First-principles data

- cadmium beryllium sulfide Cd3BeS4 [P-43m]: DFT (r2SCAN) volume 22.1 Å³/atom
- calcium palladium silicide CaPdSi [P2_1/c]: DFT (r2SCAN) phonon contribution to the Helmholtz free energy (T = 50 K) 34 meV per atom, phonon contribution to the Helmholtz free energy (T = 100 K) 30 meV per atom, phonon contribution to the Helmholtz free energy (T = 200 K) 13 meV per atom, phonon contribution to the Helmholtz free energy (T = 298 K) -16 meV per atom, phonon contribution to the Helmholtz free energy (T = 600 K) -144 meV per atom, phonon contribution to the Helmholtz free energy (T = 1000 K) -374 meV per atom
- Cu2CdGeS4 [I-42m], at 300 K: DFT (r2SCAN) cutoff frequency for 50% of the phonon heat transport in 100 nm grains 45 cm⁻¹, cutoff frequency for 90% of the phonon heat transport in 100 nm grains 85 cm⁻¹
- titanium tantalum nitride Ti3TaN4 [Pm-3m]: PBEsol+SOC SC gap 2.8 meV, superconducting gap spread 40 %, London penetration length 32 nm, coherence length ξ 31 nm, γ (with electron-phonon mass enhancement) 15 mJ/(K² mol of formula units), DOS at EF summed over both spin channels 0.42 per eV per atom
- Ag2 Si1 Te4 Zn1 [I-4]: r2SCAN+rVV10 and r2SCAN stiffness coefficient c11 66.9 GPa, stiffness coefficient c12 41.9 GPa, stiffness coefficient c13 43.9 GPa, stiffness coefficient c33 60.2 GPa, stiffness coefficient c44 22.7 GPa, stiffness coefficient c66 23.5 GPa
- La2I5 [P21/m]: r2SCAN+rVV10 and PBEsol frequency of the strongest IR mode 118 cm⁻¹, integrated IR intensity (strongest peak) 195 km/mol, sum of IR intensities 617 km/mol, highest polar longitudinal optical phonon frequency 158 cm⁻¹
- yttrium copper oxide Y3CuO6 [P-1]: DFT (r2SCAN) cv at 298 K 0.461 J g⁻¹ K⁻¹
- magnesium phosphide MgP2 [Pna2_1]: DFT (r2SCAN) Mg phonon band center 241 cm⁻¹, P phonon band center 288 cm⁻¹
- molybdenum nickel phosphide MoNiP8 [P-31c], p-type carriers: r2SCAN+SOC (remark: The undoped crystal's own electrons and holes change the coefficient by 10 μV/K or more up to 10²¹ per cm³ at 300 K, up to 10²¹ at 600 K and up to 10²¹ at 900 K, and the second set's often at heavier doping and lower temperature too. Those values hang on the overlap, and on giving electrons and holes the same relaxation time. r2SCAN can close a real gap. HSE06 gives these bands no gap) S (600 K, doping 1e+18 cm⁻³) 9 μV/K, S (600 K, doping 1e+19 cm⁻³) 10 μV/K, S (600 K, doping 1e+20 cm⁻³) 16 μV/K, S (600 K, doping 1e+21 cm⁻³) 58 μV/K
- cobalt manganese oxide CoMn4O8 [C2/m]: r2SCAN+U mean onsite force constant of the cobalt atoms 469 N/m, mean onsite force constant of the manganese atoms 341 N/m, mean onsite force constant of the oxygen atoms 224 N/m
- Sr3Al3N5 [P-1]: DFT (r2SCAN) mean onsite force constant of the strontium atoms 123 N/m, mean onsite force constant of the aluminum atoms 329 N/m, mean onsite force constant of the nitrogen atoms 226 N/m
- Al1 B4 Bi1 Ga2 O12 [C2]: DFT (r2SCAN) Bi RMS displacement per axis at 298 K 0.074 Å, Ga RMS displacement per axis at 298 K 0.061 Å, Al RMS displacement per axis at 298 K 0.063 Å, B RMS displacement per axis at 298 K 0.066 Å, O RMS displacement per axis at 298 K 0.077 Å
- BaCu2GeSeS3 [P1]: DFT (r2SCAN) refractive index for light polarized at θ = 65° from z and φ = −31° from x 2.396, refractive index for light polarized at θ = 26° from z and φ = 156° from x 2.435, refractive index for light polarized at θ = 87° from z and φ = 60° from x 2.615
- S1 Se1 W1 [P-3m1]: r2SCAN+rVV10 linear thermal expansion coefficient αa at room temperature 6.1 ppm/K, b-axis CTE at room temperature 6.1 ppm/K, coefficient of thermal expansion (CTE) in the c direction at room temperature 9.5 ppm/K
- As1 Bi1 Ca2 O6 [Cmc2_1]: DFT (r2SCAN) rms displacement of Ca along the a axis at 298 K 0.092 Å, root-mean-square displacement of calcium atoms along b at 298 K 0.109 Å, Ca c-axis RMS displacement at 298 K 0.087 Å, rms displacement of Bi along the a axis at 298 K 0.094 Å, root-mean-square displacement of bismuth atoms along b at 298 K 0.079 Å, Bi c-axis RMS displacement at 298 K 0.075 Å
- magnesium beryllium nitride MgBe2N2 [P-3m1], at a temperature of 600 K: DFT (r2SCAN) single-grain lattice thermal conductivity κl (a axis, 100 nm grain) 17 W/(m·K), b-axis lattice thermal conductivity of a single 100 nm grain 17 W/(m·K), single-grain lattice thermal conductivity κl (c axis, 100 nm grain) 9.2 W/(m·K)
- sodium erbium oxide NaErO2 [C2/c], at a temperature of 600 K: DFT (r2SCAN) force from third-order IFCs as % of that from second-order IFCs at classical thermal displacements 22, Γ_4ph as a percentage of Γ_total for heat-carrying phonons 19, tunnelling contribution as a percentage of thermal conductivity 19
- potassium copper selenide KCu2Se2 [I4/mmm]: DFT (r2SCAN) phonon energy at 50% accumulation of the 77 K electrical resistivity 7.8 meV
- C6 Cs2 K1 Mn1 N6 [P2_1/c]: DFT (r2SCAN) rms displacement of Cs along the a axis at 298 K 0.223 Å, root-mean-square displacement of cesium atoms along b at 298 K 0.194 Å, Cs c-axis RMS displacement at 298 K 0.233 Å, rms displacement of K along the a axis at 298 K 0.187 Å, root-mean-square displacement of potassium atoms along b at 298 K 0.167 Å, K c-axis RMS displacement at 298 K 0.178 Å
- Cu2BeSiS4 [I-42m]: DFT (r2SCAN) (remark: signs depend on the cell's orientation) piezoelectric constant e14 -0.11 C/m2, piezoelectric constant e36 0.03 C/m2
- gallium aluminum phosphide GaAlP2 [P-4m2], p-type carriers: HSE06+SOC S (300 K, doping 1e+18 cm⁻³) 544 μV/K, S (300 K, doping 1e+19 cm⁻³) 349 μV/K, S (300 K, doping 1e+20 cm⁻³) 175 μV/K, S (300 K, doping 1e+21 cm⁻³) 52 μV/K
- Y3ONTe2 [Pnma]: DFT (r2SCAN) cv at 298 K 0.279 J g⁻¹ K⁻¹
- ScHfTaO6 [P42nm]: DFT (r2SCAN) maximum Pockels coefficient r_max 0.89 pm/V, maximum n³r 9.10 pm/V, maximum electro-optic figure of merit n³r/ε (ε along the field) 0.30 pm/V
- lanthanum silver tin telluride LaAgSnTe3 [P2_1/m]: r2SCAN+rVV10 and r2SCAN averaged LO-phonon energy ELO 17 meV